formula	symmetry	system	method	result
orthorhombic Ta2Zr2HfO11	Pnma	-	r2SCAN	volume 10.4 Å³ per atom
Fe2CoNi5	I4/mmm	-	r2SCAN	largest atomic moment 3.12 μB; magnetisation 1.53 T; size of the spin polarisation at Fermi level 33 %; lead of parallel spins over the best other order 119 meV per magnetic atom
orthorhombic Hg3Mg3Cs4Te8	I222	-	r²SCAN+rVV10	calculated band gap 1.74 eV
normal spinel Ga2MgO4	-	(1 0 0) facet	r2SCAN	surface energy 1.29 J/m²
rhombohedral GaSiS	R-3m	-	HSE06 with spin-orbit coupling where it matters, at 300 K	density-of-states mass of the electrons in HSE06 0.22 mₑ
hexagonal Nb3C2N	P63/mmc	-	r2SCAN	shear modulus 180 GPa; Young's modulus 452 GPa
rhombohedral Be2N5H3B4F4	R3	-	r²SCAN+rVV10	net magnetic moment 0.00 μB per atom
B2 BeNi	-	-	r2SCAN	formation energy -0.46 eV per atom
Rb2FeTiO4	I-4	-	r²SCAN+U	largest atomic moment 3.33 μB; magnetisation 0.00 T; lead of parallel spins over the best other order -3 meV per magnetic atom
rhombohedral SnZnRu4Ta2	R-3m	(11-20) facet	r2SCAN	work function 4.53 eV
Al2Si	Immm	-	r²SCAN, from the Fermi surface	mean plasma frequency 12.47 eV
hexagonal BeNbSi	P63/mmc	-	r2SCAN	shear modulus 127 GPa; Young's modulus 307 GPa